DFT results

TaSbO4 in Pnna; DD-r²SCANH with spin-orbit coupling; calculated E_gap 4.63 eV; vs measured: TaSbO4 (phase not stated): band gap 3.7 eV (powder)
NbPtSi in Pnma; r2SCAN; G 91 GPa; Young's modulus E 241 GPa